Simulation summary

crystal & case & theory & VBM depth below vacuum [eV] \\
\hline
(010)-oriented double perovskite La$_{2}$NiO$_{6}$Ti surface & 11.1 Å film & DFT-HSE06 & 6.4 \\